First-principles data

| formula | space group | functional | result | experiment |
|---|---|---|---|---|
| In₃GaSe₅S | P1 | PBE | calculated density 5.595 g/cc; mean NN distance 2.615 Å; unit cell dimension a 6.827 Å; lattice parameter b 6.860 Å; length of lattice vector c 7.267 Å; mean separation ⟨d⟩ between sulfur and its 4 closest neighbors 2.666 Å | - |
| TlSe-type TlS | - | r²SCAN | calculated density 7.337 g/cc; mean NN distance 2.778 Å; unit cell dimension a 7.876 Å; length of lattice vector c 6.901 Å; mean separation ⟨d⟩ between sulfur and its 2 closest neighbors 2.574 Å | density 7.62 g/cm³ (tetragonal), a = 7.79, c = 6.79 Å (tetragonal) |
| KLiTaNbO₆ | C2 | PBEsol | calculated density 5.031 g/cc; mean NN distance 2.031 Å; unit cell dimension a 5.258 Å; lattice parameter b 9.547 Å; length of lattice vector c 5.470 Å; angle β between the conventional lattice vectors a and c 90.87 degrees | - |
| ZrTiNb₂B₈ | Cmmm | r²SCAN | calculated density 6.110 g/cc; mean NN distance 1.994 Å; unit cell dimension a 6.200 Å; lattice parameter b 10.75 Å; length of lattice vector c 3.356 Å; mean separation ⟨d⟩ between niobium and its 12 closest neighbors 2.455 Å | - |
| KRbNiO₂ | Cmcm | PBE | calculated density 3.209 g/cc; mean NN distance 2.148 Å; unit cell dimension a 5.872 Å; lattice parameter b 12.97 Å; length of lattice vector c 5.848 Å; mean separation ⟨d⟩ between rubidium and its 5 closest neighbors 2.932 Å | - |
| ZrSnHf₂Si₂O₁₂ | C2 | LDA | calculated density 3.778 g/cc; mean NN distance 1.753 Å; unit cell dimension a 11.22 Å; lattice parameter b 12.64 Å; length of lattice vector c 5.904 Å; angle β between the conventional lattice vectors a and c 121.2 degrees | - |
| In₂GaN₃ | Cm | PBE | calculated density 6.509 g/cc; mean NN distance 2.056 Å; unit cell dimension a 12.76 Å; lattice parameter b 3.446 Å; length of lattice vector c 8.199 Å; angle β between the conventional lattice vectors a and c 104.9 degrees | - |
| YSc₄AlN₆ | Cm | PBE | calculated density 4.516 g/cc; mean NN distance 2.187 Å; unit cell dimension a 16.54 Å; lattice parameter b 3.187 Å; length of lattice vector c 5.601 Å; angle β between the conventional lattice vectors a and c 109.0 degrees | - |
| YLuTa2O8 | P2 | PBE | calculated density 8.364 g/cc; mean NN distance 1.986 Å; unit cell dimension a 5.100 Å; length of lattice vector c 5.283 Å; angle β between the conventional lattice vectors a and c 95.64 degrees; mean separation ⟨d⟩ between lutetium and its 8 closest neighbors 2.382 Å | - |
| SnHf₂GeO₈ | P2 | r²SCAN | calculated density 8.312 g/cc; mean NN distance 1.951 Å; unit cell dimension a 4.773 Å; lattice parameter b 5.562 Å; length of lattice vector c 5.091 Å; angle β between the conventional lattice vectors a and c 91.53 degrees | - |
| Sr₂ZrRuO₆ | I4/m | PBEsol | calculated density 6.002 g/cc; mean NN distance 2.111 Å; unit cell dimension a 5.636 Å; length of lattice vector c 8.075 Å; mean separation ⟨d⟩ between ruthenium and its 6 closest neighbors 1.972 Å; mean separation ⟨d⟩ between zirconium and its 6 closest neighbors 2.065 Å | - |
| Al₄PAs₂Sb | P4̄2m | PBE | calculated density 3.494 g/cc; mean NN distance 2.473 Å; unit cell dimension a 5.802 Å; length of lattice vector c 5.796 Å; mean separation ⟨d⟩ between aluminum and its 4 closest neighbors 2.513 Å | - |